When ordered In0.75Al0.25P0.25As0.75 (R3m, No. 160) (uniaxial strain ∥ [1-100]: -3%) is calculated with DFT (PBEsol), the energy relative to the unstrained cell is 6.106 meV/atom and the uniaxial stress, positive in tension is -2.447 GPa.
We ran HSE06+D3(BJ) on LuBrI2 (P21/m) (+1.5% biaxial strain in the (010) plane, other dimensions held) and found that its lowest optical phonon at the zone centre (negative if imaginary) is 34.78 cm⁻¹.
When Ta2AlLaO8 (P2/m, No. 10) is calculated with r2SCAN meta-GGA, the volume is 12 Å³ per atom.
When Mg4GeS5 (I4) is calculated with r2SCAN meta-GGA, the elastic constant C13 is 33.92 GPa, the elastic constant C33 is 139.0 GPa, the elastic constant C44 is 47.62 GPa, the Poisson's ratio (Hill average) is 0.215, the longitudinal speed of sound in a polycrystal is 6.840 km/s and the transverse speed of sound in a polycrystal is 4.121 km/s.